Task: estimate the HSE06 result for a 2D sheet of InSbO₃.
Answer: valence band maximum below the vacuum level 6.25 eV

Task: estimate the GGA-PBEsol result for the (010) facet of orthorhombic Fr₄RbBr₅ (francium rubidium bromide) [Immm] (7.3 Å thick).
Answer: valence band maximum below the vacuum level 5.61 eV

Task: estimate the r²SCAN result for the (001) facet of monoclinic Cs₂MoO₂S₂ [C2/c] (8.7 Å thick).
Answer: valence band maximum below the vacuum level 5.77 eV

Task: estimate the HSE06 result for the (010) surface of CdZnSSe [Pm] (6.0 Å film).
Answer: valence band maximum below the vacuum level 6.56 eV

Q: What does HSE06 give for the (010) surface of HgZn2O3 [Fdd2] (15.3 Å film)?
A: The valence band maximum below the vacuum level is 6.40 eV.

Q: What does LDA give for a 2D sheet of trigonal Sc₂CF₂ [P-3m1] (1L)?
A: The valence band maximum below the vacuum level is 5.39 eV.

Task: estimate the HSE06 result for the (11-20) facet of rhombohedral K₄BeP₂ (potassium beryllium phosphide) [R-3m] (5.5 Å thick).
Answer: valence band maximum below the vacuum level 2.18 eV

Q: What does mBEEF give for the (010) surface of SrO2 [C2/c] (5.7 Å film)?
A: The valence band maximum below the vacuum level is 3.00 eV.

Task: estimate the r²SCAN result for the (100) facet of tetragonal Be₂Zn₃SSe₄ [I-4m2] (7.6 Å thick).
Answer: valence band maximum below the vacuum level 5.87 eV

Q: What does HISS give for a sheet of HBiSe2O6 (remark: doubtful)?
A: The valence band maximum below the vacuum level is 7.40 eV.

Q: What does TASK give for the (110) facet of chalcopyrite CuBSe₂ [I-42d] (7.4 Å thick)?
A: The valence band maximum below the vacuum level is 5.06 eV.

Q: What does N12 give for the (001) facet of monoclinic ScInZnSe₃ (scandium indium zinc selenide) [P2₁/m] (9.7 Å thick)?
A: The valence band maximum below the vacuum level is 4.89 eV.

Q: What does LDA give for a 2D sheet of trigonal ordered In₀.₅Ga₀.₅Te [P-3m1] (1L) (remark: doubtful)?
A: The valence band maximum below the vacuum level is 5.60 eV.

Q: What does HSE06+D3 give for a 2D sheet of monoclinic CdSbO₂F [P2₁/m] (2 monolayers)?
A: The valence band maximum below the vacuum level is 6.81 eV.

Task: estimate the LDA result for a 2D sheet of rhombohedral Y₂CBr₂ [R-3m] (1L).
Answer: valence band maximum below the vacuum level 5.89 eV

Q: What does r2SCAN+rVV10 give for a 2D sheet of monoclinic stannous monofluorophosphate [P2₁/c] (2 monolayers)?
A: The valence band maximum below the vacuum level is 6.73 eV.